Cu$_{16}$ZnGa$_6$SnB$_8$S$_{32}$ (P-4) by r2SCANh -> calculated band gap 1.84 eV
Zn$_2$(NH$_2$)F$_3$ (C2) by HSE06 -> formation energy -1.56 eV per atom
Cu$_3$Al$_2$ (Cmcm), (511) surface by r²SCAN -> work function 4.68 eV
PtGeO$_4$ (Cmmm) by r²SCAN -> magnetic moment 0.00 μB per atom